Compound  Symmetry  Method  Result
Ag5Mn2F12  C2/m, no. 12  r2SCAN+U  electrons per atom (filled shells, Ag 4d) 9.8; band centre from the valence band top (filled shells, Ag 4d) -1.46 eV; electrons per atom (filled shells, Mn 3d) 4.8; band centre from the valence band top (filled shells, Mn 3d) -4.60 eV; electrons per atom (filled shells, F 2p) 5.7; band centre from the valence band top (filled shells, F 2p) -4.59 eV
ZrTiZnIn  P4mm, no. 99  r2SCAN  electrons per atom (filled shells, Zr 4d) 3.4; band centre from the Fermi level (filled shells, Zr 4d) -1.56 eV; electrons per atom (filled shells, Ti 3d) 3.0; band centre from the Fermi level (filled shells, Ti 3d) -1.44 eV; electrons per atom (filled shells, Zn 3d) 9.9; band centre from the Fermi level (filled shells, Zn 3d) -7.18 eV
GaAl2(PO4)3  C2, no. 5  r2SCAN  electrons per atom (filled shells, P 3p) 1.0; band centre from the valence band top (filled shells, P 3p) -5.01 eV; electrons per atom (filled shells, O 2p) 5.1; band centre from the valence band top (filled shells, O 2p) -2.56 eV
Pd4Ag3Te  I4/mmm, no. 139  r2SCAN  electrons per atom (filled shells, Pd 4d) 9.4; band centre from the Fermi level (filled shells, Pd 4d) -2.55 eV; electrons per atom (filled shells, Ag 4d) 9.8; band centre from the Fermi level (filled shells, Ag 4d) -4.45 eV; electrons per atom (filled shells, Te 5s) 1.8; band centre from the Fermi level (filled shells, Te 5s) -12.46 eV